Simulation summary

Crystal & Symmetry & Case & Theory & Remark & Result \\
\hline
Sr$_{6}$MgAg(100) surface & I4/mmm & 14.3 Å film & DFT-HSE06 & - & calculated band gap 0.00 eV \\
θ-Al$_{2}$O$_{3}$ & C2/m & Pb-for-Al substitution (6-fold site), 1 in 12 & DFT-PBEsol & - & net spin moment of the cell 0.958 μB; largest spin moment on one atom 0.268 μB \\
Ta$_{5}$Ti$_{3}$C$_{8}$ & C222 & - & DFT-PBEsol & - & density of states within about 0.4 eV of the Fermi level 0.298 states/eV per atom \\
AgGa$_{3}$As$_{2}$Se$_{2}$ & P$\bar{4}$m2 & Pb-for-Ga substitution (next to 2 As and 2 Se), 1 in 12 & DFT-HSE06 & doubtful: it includes the strain energy of another functional's geometry & substitution energy 1.76 eV \\
CdCo$_{2}$F$_{6}$ & P$\bar{3}$1m & Al-for-Co substitution, 1 in 6 & PBEsol+DMFT & - & largest lasting moment of a d shell in the paramagnet 2.940 μB; largest instantaneous moment of a d shell 2.950 μB \\
Mg$_{2}$TiGa & P4/mmm & Sc-for-Ti substitution, 1 in 8 & HSE12 & - & density of states within about 0.4 eV of the Fermi level 0.378 states/eV per atom \\
Pt7Ag & Fm-3m & neutral Pt vacancy (next to 2 Ag and 10 Pt), 32-atom cell, Ag-rich & DFT-PBEsol & - & defect formation energy 1.35 eV \\
HfZrTi3N5 & I4mm & C substituting for N (next to 1 Hf, 4 Ti and 1 Zr), 10% C & BEEF-vdW & - & density of states within about 0.4 eV of the Fermi level 0.409 states/eV per atom \\